{"compound": "TaW2", "space_group": "I4/mmm", "system": "on the lattice of TaNi2", "method": "PBE", "D(E) averaged from about 0.2 eV below to about 0.2 eV above EF [states/eV per atom]": 0.479, "mean Fermi velocity ⟨vF⟩ [10⁵ m/s]": 7.889, "unscreened plasma energy averaged over polarisation directions [eV]": 9.289, "ħω_p,ab [eV]": 9.234, "Drude plasma frequency for light polarized along c [eV]": 9.399, "mean ρ0 × λ over crystal directions [10⁻¹⁶ Ω m²]": 6.199}
{"compound": "C1 N1 Nb2", "space_group": "No. 123", "method": "WC", "D(E) averaged from about 0.2 eV below to about 0.2 eV above EF [states/eV per atom]": 0.430, "mean Fermi velocity ⟨vF⟩ [10⁵ m/s]": 7.962}